| formula | system | method | remark | result |
|---|---|---|---|---|
| the gas-phase dissociative ionization e⁻ + Sn(hmds)2 → Sn(hmds) + hmds⁺ (rearranged) + 2 e⁻ | hmds: bis(trimethylsilyl)amido | ωB97M-V//ωB97X-D3(BJ) | not checked against measurements | thermochemical threshold energy at 0 K 8.96 eV |
| anatase (titanium dioxide) | interstitial N atom, dopant-favourable growth limit, μ_N − μ_N(elemental) = -1.03 eV | r2SCAN with HSE06 band edges | a lower state may be missing; not checked against measurements | formation energy with Fermi level in mid gap 3.82 eV |
| the reaction Co(acac)3(g) + 1/2 Si2H6(g) → CoSi(s) + 9/4 CH3CHCHC(CH3)O(g) + 15/4 CO(g) + 3 H2(g) | acac: acetylacetonate | RPBE//rev-vdW-DF2 | this method missed its lab check, putting depositions too far uphill | electronic reaction energy 3.30 eV; reaction free energy with each gas at 1 bar (200 °C) -2.99 eV; reaction free energy with each gas at 1 bar (300 °C) -4.14 eV; reaction free energy with each gas at 1 bar (400 °C) -5.28 eV |
| isolated neutral Ne–Pt diatomic system | pair energy minus the sum of the isolated-atom energies, lowest state found | scalar-relativistic MP2 | not checked against measurements; lacks spin-orbit coupling, which matters here | interaction energy (0.9 Å apart) 137.5 eV; interaction energy (1 Å apart) 85.70 eV; interaction energy (1.1 Å apart) 52.92 eV; interaction energy (1.2 Å apart) 32.31 eV; interaction energy (1.3 Å apart) 19.54 eV; interaction energy (1.4 Å apart) 11.75 eV |
| In solute at the (10-11)[1-210] symmetrical tilt grain boundary in hcp Ru | Ru-site substitution at the site of greatest compression, GB area per solute 0.66 nm² | r2SCAN | this method missed its lab check | segregation energy from a substitutional site in bulk Ru (negative if bound) -0.18 eV |
| SiFCH3* → SiCH3* + F* on the Si-terminated NiSi2(111) surface | - | RPBE//rev-vdW-DF2 | - | activation barrier from the adsorbed reactant 0.56 eV |
| glassy InGaZnO4 | Ga atom (neighbours O at 1.81, 1.85 and 1.89 Å; H at 1.60 Å; nearest metal Ga at 3.18 Å; 1.6 Å from the defect) at an O vacancy holding two H (charge +2; as one H on metal and a hydroxyl; the missing O was bonded to 1 In, 1 Ga and 1 Zn; nearest metals Ga at 1.8 Å, In at 2.4 Å, Zn at 2.5 Å, Zn at 3.0 Å and Ga at 3.6 Å) | r2SCAN | not checked against measurements; a learned potential made the glass; without the cell's charged background, about 0.2 eV higher per unit of positive charge; with the core hole its sign may differ | initial-state Ga 1s binding-energy shift (relative to its element's mean in the defect-free film) 0.53 eV; initial-state Ga 1s binding-energy shift (relative to the same atom without the defect) 0.44 eV |
| clean α-Al2O3(0001) surface | surface Al atom (bonded to 3 O, and to C of the adsorbate; 0.4 Å above the adsorbate-free surface's top heavy atom) beside intact adsorbed ZnEt2, θ = 0.73 nm⁻² | HSE06 ΔSCF on r2SCAN+rVV10 geometries | its lab check passed, but had no case like this; its calibration, in a metal, may not carry over; at best metastable, as a reacted form is lower | core-level Al 2p3/2 binding energy (from the vacuum level of the adsorbate-free surface, calibrated to one measured line) 78.52 eV |
| amorphous In-Ga-Zn oxide (In:Ga:Zn = 5:1:6) | O atom (bonded to 2 In and 1 Ga; 2.47 Å from the defect) at an O vacancy holding one H (charge -1; as H on metal; the missing O was bonded to 3 In; nearest metals In at 1.9 Å, In at 2.2 Å, In at 2.4 Å, In at 2.5 Å and Ga at 3.6 Å) | r2SCAN | such values missed their lab check; a learned potential made the glass; it may ionize in a larger cell; metals trap two of the electrons, and in HSE06 such forms are almost never as stable as charge +1; includes a lasting rearrangement of the glass | quadrupole coupling C_Q of ¹⁷O 5.18 MHz; field-gradient asymmetry η 0.37 |
| Mo(110) with 8.0 F per nm² on its terrace | etch step *MoF4 + *F → MoF5(g) (the Mo is an adatom, and takes F from the terrace), 1.12 nm² cell | RPBE//r2SCAN+rVV10 | not checked against measurements | reaction energy (to the adsorbed product in its lowest form found) -0.05 eV |
| aqueous [Ce(C2HO4)(H2O)7]²⁺ | capped square antiprismatic, doublet, ligand bound by 2 carboxyl O, protonated at carboxyl O; ligand, in any protonation state: oxalate | B3LYP-D4/C-PCM with no outer waters | - | shortest bond length from Ce to the ligand's carboxyl O 2.499 Å; longest bond length from Ce to the ligand's carboxyl O 2.687 Å; shortest bond length from Ce to water 2.585 Å; longest bond length from Ce to water 2.618 Å |
| substitutional Ta on the W site of freestanding single-layer Janus WSSe (2H phase) | - | dielectric-dependent range-separated hybrid r2SCAN | such values missed their lab check | transition level above valence band (0/-1) 0.91 eV; transition level below conduction band (0/-1) 1.85 eV; transition level relative to the vacuum level (0/-1) -5.21 eV |